Calculated properties

compound	case	functional	remark	²⁷Al isotropic hyperfine coupling constant [MHz]	axial part b of the aluminum-27 hyperfine interaction (A∥ = A_iso + 2b) [MHz]
α-Al2O3	copper interstitial, charge +3, spin 1, about S6 symmetry, nucleus: Al with 6 O at 1.80 to 2.11 Å, 2.85 Å from the atom with the most spin, mean of 6 alike	r²SCAN on HSE06 geometries	the isotropic part lacks core polarization	-2.18	0.53
2H-AlN	phosphorus replacing aluminum, charge -1, spin 1/2, about Cs symmetry, nucleus: Al with 4 N at 1.87 to 1.90 Å, 5.81 Å from the atom with the most spin, mean of 2 alike	PBEsol on HSE06 geometries	this charge is never the stable one; rough, as it's sensitive to the k-mesh; the isotropic part lacks core polarization	8.95	0.27